First-principles data

HSE06 run on monoclinic intermetallic MgCuAgZn6 (#8) (remark: doubtful: it includes the strain energy of another functional's geometry) finished: energy of mixing from MgCu2Zn6 and MgAg2Zn6 in the C2/m structure = 7.686 meV/atom